Task: estimate the DFT-r2SCAN result for an O atom (bonded to 1 In, 1 Ga and 1 Zn; 3.24 Å from the defect) at interstitial H (charge -1; as a hydroxyl; nearest metals Ga at 2.3 Å, Zn at 2.5 Å, Zn at 2.8 Å, Ga at 2.9 Å and In at 2.9 Å) in non-crystalline In–Ga–Zn oxide with [In]:[Ga]:[Zn] = 2:3:1 (remark: such values missed their lab check; a learned potential made the glass; it may ionize in a larger cell; metals trap two of the electrons, and in HSE06 such forms are almost never as stable as charge +1).
Answer: ¹⁷O NMR quadrupolar coupling parameter C_Q 4.87 MHz and η (EFG) 0.77